Computed values

r²SCAN+D3(BJ)-ATM gives C7H6IN3O4S2 in #1 an atomic volume of 12 A^3/atom. LDA gives ScMnSi in P4/nmm an atomic volume of 15 A^3/atom.